Calculated properties

formula; case; functional; remark; result
transition state for C diffusion into Al-terminated RuAl(100); carbon coverage 1.4 nm⁻², connecting the most favorable sites on the surface and at most 2.15 Å beneath it; rev-vdW-DF2; -; "vibrational wavenumber of C in the frozen host (lower of two modes normal to the path) 396 cm-1; C vib. freq. (fixed host, higher of 2 modes ⊥ to path) 752 cm-1"
one additional C atom incorporated in an amorphous Ti42Si8N50 matrix; one supercell, highest-energy transition state of the easiest percolating path, with Ti atoms at 1.99, 2.01 and 2.13 Å; r2SCAN meta-GGA; "a learned potential made the glass; no mode is imaginary here, as the unstable one also moves the host"; "lowest of the three local vibrational mode (LVM) frequencies of C in the frozen host 110 cm-1; intermediate of the three vibrational eigenfrequencies of the C atom in a static host 482 cm-1; C vibrational frequency (frozen host, highest of three modes) 596 cm-1"
C at a subsurface interstitial site of Al-terminated θ-CuAl2(001); C areal density 1.4 nm⁻², energetically preferred site between 2.15 and 4.3 Å deep; rev-vdW-DF2; -; "smallest of the three carbon vibration frequencies in the rigid-lattice approximation 355 cm-1; C vib. freq. (fixed host, 2nd highest of 3 modes) 463 cm-1; C vibrational frequency (highest of three modes, frozen lattice) 642 cm-1"
adsorbed C atom on the Ru(0001) surface; C at 1.7 at./nm², strongest binding site; rev-vdW-DF2; -; "smallest of the three carbon vibration frequencies in the rigid-lattice approximation 498 cm-1; C vib. freq. (fixed host, 2nd highest of 3 modes) 511 cm-1; C vibrational frequency (highest of three modes, frozen lattice) 584 cm-1"